First-principles data

DFT-r2SCAN predicts that magnesium hexafluorozirconate in Pn-3 has a calculated bandgap of 7.6 eV.